[GGA-PBEsol] isolated Co adatom on Ir(111) covered with 0.25 ML of Cl (remark: it has partly or wholly broken a bond of the surface; the added element's arrangement is assumed): d_min(adatom–Cl) at the saddle point of the lowest-energy hopping path = 2.09 angstrom, hTS of the easiest hop (zero at the clean surface's outermost atom) = 0.20 angstrom, net atomic charge from Bader analysis at the saddle of the easiest hop = 0.83 e, abs(ms) of the adatom from Hirshfeld partitioning, saddle point of the lowest-barrier hop = 2.06 μB
[r2SCAN on HSE06 geometries] rutile (TiO2), point defect Co_Ti, charge -1, spin 2, about D2h symmetry, nucleus: O with 2 Ti at 1.93 to 1.94 Å and 1 Co at 1.97 Å, 1.97 Å from the atom with the most spin, mean of 2 alike (remark: the ground state is unsure; in a test radical the isotropic part was over 25% off the all-electron value): isotropic ¹⁷O HFCC = -17.8 MHz, ¹⁷O dipolar hyperfine coupling T (A∥ = a_iso + 2T) = -2.37 MHz
[B3LYP-D4/C-PCM] the second transition state in the aqueous cleavage of the Si-O bond of Si(OH)2F-OH by OH⁻, 3 further explicit waters, etchant at 1 mol/L, associative path; at this point: Si-O breaks and 2 H transfers: interatomic distance r(Si-O) for the bond to the departing group = 2.148 angstrom, modulus of the imaginary frequency ωi = 208 cm^-1
[r²SCAN] a-InGaZnO4 obtained at a quenching rate of 3 K ps⁻¹, O atom (bonded to 2 Ga and 2 Zn; 3.84 Å from the defect) at interstitial H (charge -1; as a hydroxyl; nearest metals Ga at 2.3 Å, Zn at 2.4 Å, Zn at 2.5 Å, Zn at 2.6 Å and In at 2.6 Å) (remark: not checked against measurements; a learned potential made the glass; it may ionize in a larger cell; metals trap two of the electrons, and in HSE06 such forms are almost never as stable as charge +1; without the cell's charged background, about 0.2 eV higher per unit of positive charge; with the core hole its sign may differ): O 1s XPS binding energy shift (initial-state approximation) referenced to the mean of all O sites in the defect-free film = 0.52 eV, initial-state ΔBE(O 1s) vs. the same atom without the defect = 0.49 eV